crystal	case	functional	remark	result
β-Si3N4(0001) with 6.0 OH and 6.0 NH per nm², carrying the product of O-H* + Ru(PhEt)(Et-chd) → O-Ru(PhEt)(Et-chd·H)*	reaction Ru(PhEt)(Et-chd·H)* + H2 → RuH(PhEt)(Et-chd·H)* + H* (with that H on an atom that held the fragment), lateral cell area: 1.50 nm²	r2SCAN+rVV10	the slab has a lower form	Bader charge of the reacting O atom at the transition state -1.56 e; Bader charge of the reacting Ru atom at the transition state 0.86 e
dried amorphous SiO2, with strained, exposed Si and 1.4 free OH per nm²	reaction O-H* + HfCl4 → O-HfCl3* + HCl at a full inhibitor layer of (dimethylamino)trimethylsilane (bound by SiMe3(NMe2) → SiC3H9* + C2H6N*; 0.7 per nm²), 1.45 nm² cell	r2SCAN+rVV10	one patch of a glass that a learned potential made; the slab has a lower form	Bader charge of the reacting O atom at the transition state -1.48 e; Bader charge of the reacting H atom at the transition state 0.49 e; Bader charge of the reacting Hf atom at the transition state 2.48 e; Bader charge of the reacting Cl atom at the transition state -0.51 e
bare (100) face of TiN	reaction [C5H7O2]* + Mo(cht)(CO)3 → [C5H7O2]Mo(cht)(CO)2* + CO (Mo(cht)(CO)3 = tricarbonyl(cycloheptatriene)molybdenum) at a full inhibitor layer of acetylacetone (enol) (bound by Hacac → C5H7O2* + ½ H2; 3.4 per nm²), less one molecule per cell,, lateral cell area: 1.78 nm²	r2SCAN+rVV10	a spectator ligand has slipped on or left its metal	Bader charge of the reacting O atom at the transition state -1.23 e; Bader charge of the reacting Mo atom at the transition state 1.45 e; Bader charge of the reacting C atom at the transition state 0.95 e
OH-terminated monoclinic HfO2(-111) (2.3 terminal and 2.3 bridging OH nm⁻²)	reaction O-H* + Ru(dmbd)(CO)3 → O-Ru(CO)3(dmbd·H)* (Ru(dmbd)(CO)3 = tricarbonyl(2,3-dimethylbutadiene)ruthenium), lateral cell area: 1.31 nm²	r2SCAN+rVV10	-	Bader charge of the reacting O atom at the transition state -1.29 e; Bader charge of the reacting H atom at the transition state 0.09 e; Bader charge of the reacting Ru atom at the transition state 0.98 e; Bader charge of the reacting C atom at the transition state -0.11 e
bare Ru(0001)	reaction [C4H10O3Si]H* + HfCp(NMe2)3 → [C4H10O3Si]Hf(C5H5)(NMe2)2* + HNMe2 (HfCp(NMe2)3 = (cyclopentadienyl)tris(dimethylamido)hafnium) at a full inhibitor layer of butyltrihydroxysilane (bound by Si(nBu)(OH)3 → SiC4H11O3* + ½ H2; 5.1 per nm²), less one molecule per cell,, 1.57 nm² cell	r2SCAN+rVV10	an unconfirmed saddle; the reference layer relaxed to a lower form	Bader charge of the reacting O atom at the transition state -1.58 e; Bader charge of the reacting H atom at the transition state 0.51 e; Bader charge of the reacting Hf atom at the transition state 2.36 e; Bader charge of the reacting N atom at the transition state -1.22 e
amorphous InGaZnO4 with 6.9 OH per nm²	reaction HfCp(NMe2)3 → Hf(C5H5)(NMe2)2* + NMe2* (with further changes of bonds; HfCp(NMe2)3 = (cyclopentadienyl)tris(dimethylamido)hafnium), 1.16 nm² cell	r2SCAN+rVV10	crowded by its periodic images; one patch of a glass that a learned potential made; the slab has a lower form	Bader charge of the reacting O atom at the transition state -1.29 e; Bader charge of the reacting Ga atom at the transition state 1.92 e; Bader charge of the reacting Hf atom at the transition state 2.38 e; Bader charge of the reacting N atom at the transition state -1.20 e
amorphous Ta2O5 with 4.7 OH per nm²	reaction O-H* + MoCl5 → O-MoCl4* + HCl at a full inhibitor layer of trimethoxy(propyl)silane (bound by Si(nPr)(OMe)3 + H* → SiC5H13O2* + CH4O; 1.6 per nm²), less one molecule per cell,, 1.27 nm² cell	r2SCAN+rVV10	one patch of a glass that a learned potential made; the slab has a lower form	Bader charge of the reacting O atom at the transition state -1.11 e; Bader charge of the reacting H atom at the transition state 0.52 e; Bader charge of the reacting Mo atom at the transition state 2.21 e; Bader charge of the reacting Cl atom at the transition state -0.54 e
amorphous MoO3 with 4.1 OH per nm² (a model of molybdenum's native oxide)	reaction Ru(tmm)(CO)3 → Ru(tmm)(CO)2* + CO (Ru(tmm)(CO)3 = tricarbonyl(trimethylenemethane)ruthenium) at a full inhibitor layer of pyridine (bound by pyridine → C5H4N* + H*; 2.0 per nm²), 1.46 nm² cell	r2SCAN+rVV10	its electronic state is in doubt; one patch of a glass that a learned potential made	Bader charge of the reacting O atom at the transition state -1.23 e; Bader charge of the reacting Ru atom at the transition state 0.86 e; Bader charge of the reacting C atom at the transition state 1.11 e